Calculated properties

Crystal & Functional & Remark & Reaction enthalpy at 298 K [kJ/mol] \\
\hline
homogeneous gas-phase protolytic reaction between NbF$_4$I and HI producing NbF$_3$I$_2$ and HF & PW6B95-D3(BJ)//ωB97X-D3(BJ) & the same calculation in ωB97M-V missed its lab check on transition metals' reaction enthalpies & 31.1 \\